First-principles data

compound; symmetry; case; theory; remark; D(E) averaged from about 0.4 eV below to about 0.4 eV above EF [states/eV per atom]
alpha-tin; Fd-3m, No. 227; neutral lithium in an interstitial position, 32-atom supercell; DFT (PBEsol); -; 0.140
ZrTaC2; R-3m, No. 166; titanium on the tantalum site, sublattice concentration 1/7; DFT (PBE); -; 0.277
TaMoS4; P-6m2, No. 187; niobium on the molybdenum site, sublattice concentration 1/4; DFT (PBEsol); doubtful; 0.450
dhcp Al; P63/mmc; -; LAK; -; 0.365
Hf2CN; C2, No. 5; -; revTPSS; -; 0.216
NbMoN2; Pmm2, No. 25; carbon on the nitrogen site (next to 2 Mo and 4 Nb), 25% C doping; DFT (r2SCAN); -; 0.228
MoSi2C3; P3m1, No. 156; -; revPBE; -; 0.277
β-zirconium monosilicide; -; neutral vacancy on the zirconium sublattice, 24-atom supercell; DFT-LDA; -; 0.427
Cu2TlTe2; I4/mmm; Ag substituting for Cu, 1 in 10; DFT-LDA; -; 0.378
CoNi3Si8; Pm-3m; Zn substituting for Si, 1 in 16; revPBE; -; 0.222
Cu3PtAl12; Im-3m, No. 229; -; DFT-LDA; -; 0.340
In2B2AsP3; Fmm2, No. 42; -; PBEsol+D3; -; 0.078
VSiC2; P3m1, No. 156; -; r²SCAN+SOC; -; 0.383
β-tin silicon; -; -; DFT-LDA; -; 0.353
Hf3CN2; P6322, No. 182; selenium on the nitrogen site (site 1 of 2), 25% Se doping; LAK; -; 0.202
ZrTa2C3; P-3m1; N substituting for C (site 2 of 4), 1 in 18; DFT (r2SCAN); -; 0.265